Computed values

amorphous Al₂O₃ surface with F at an areal density of 7.2 atoms/nm², O atom (bonded to H and C; donating an H bond to F) of intact adsorbed acetylacetone (enol), coverage 0.90 per nm² by r²SCAN+rVV10 (remark: one small patch, and a learned potential made the glass; the surface is metastable, as it has a lower form) → O–H bond length 1.00 Å, O–C bond length 1.30 Å, H-bond distance between its own H and the accepting F atom 1.47 Å, vertical distance above the highest heavy atom of the adsorbate-free surface 0.5 Å
hydroxyl-covered anatase TiO₂(001) with a terminal OH density of 4.7 × 10¹⁴ cm⁻², surface O atom (bonded to H and Ti; accepting an H bond from O, donating an H bond to O; 0.1 Å below the surface's top heavy atom; O-Ti 1.77 Å; one of 3 alike) by r²SCAN+rVV10 (remark: the real surface's full reconstruction is left out) → O–H bond length 1.00 Å, H-bond distance between its own H and the accepting O atom 1.57 Å, H-to-acceptor distance in the hydrogen bond received from oxygen 2.25 Å